Simulation summary

compound  symmetry  system  theory  remark  result
triclinic LiPSeTe3Zn  P1, #1  -  rev-vdW-DF2  doubtful: the cells may differ in a second way, such as a distortion that only some of them made, so their differences needn't come from the stated change  hole effective mass mh* harmonically averaged over directions 0.314 m_0
Mg4ZnO5  C2/m  -  PBEsol  -  hole effective mass mh* harmonically averaged over directions 1.211 m_0; GH 112.2 GPa; modulus of elasticity (Hill average) 274.6 GPa
monoclinic Ge2Li2O6Zn  P2, #3  -  PBE  -  hole effective mass mh* harmonically averaged over directions 4.015 m_0
tetragonal ordered Sc0.6In0.2Al0.2N  I4mm, #107  -  PBE  -  hole effective mass mh* harmonically averaged over directions 0.353 m_0
monoclinic ordered Hf0.5Zr0.5SnS4  Pm, #6  isolated sheet, 2 layers  rev-vdW-DF2  -  hole effective mass mh* harmonically averaged over directions 0.424 m_0
2H-tungsten ditelluride  -  isolated sheet, 4 layers  MS2  -  hole effective mass mh* harmonically averaged over directions 0.393 m_0
rhombohedral ordered Ba0.5Sr0.5F2  R-3m, #166  -  revTPSS  doubtful  hole effective mass mh* harmonically averaged over directions 3.863 m_0
trigonal Ge2SbScSe5  P3m1, #156  -  rev-vdW-DF2  doubtful  hole effective mass mh* harmonically averaged over directions 0.927 m_0
triclinic ordered Ta0.75Nb0.25NO  P1, #1  -  r2SCAN  doubtful  hole effective mass mh* harmonically averaged over directions 1.237 m_0
orthorhombic K3TaNb2O9 (potassium tantalum niobium oxide)  Amm2, #38  -  PBEsol  doubtful  hole effective mass mh* harmonically averaged over directions 1.474 m_0
tetragonal Ca4Bi2O (calcium bismuth oxide)  I4/mmm, #139  -  PBE  -  hole effective mass mh* harmonically averaged over directions 0.179 m_0
trigonal ordered Hf0.25Zr0.75Se2  P-3m1, #164  isolated sheet, 3 layers  rev-vdW-DF2  doubtful: the gap is so narrow that the bands may be inverted  hole effective mass mh* harmonically averaged over directions 0.177 m_0
Al4SbP3  P-43m  -  r2SCAN  -  hole effective mass mh* harmonically averaged over directions 0.303 m_0; highest zone-center phonon frequency of the computed cell 414.0 cm⁻¹; mixing energy relative to AlSb and AlP in the F-43m structure 67.76 meV per atom
orthorhombic CdMg2SSe2  Cmc21, #36  -  PBEsol  -  hole effective mass mh* harmonically averaged over directions 0.471 m_0; mixing energy relative to Cd3Se2S and Mg3Se2S in the Cmc21 structure 8.254 meV per atom
rhombohedral Al2AsB2PSb2  R3m, #160  -  LDA  -  hole effective mass mh* harmonically averaged over directions 0.251 m_0
monoclinic Al2Ga2O8Si  Cm, #8  -  PBE  -  hole effective mass mh* harmonically averaged over directions 3.698 m_0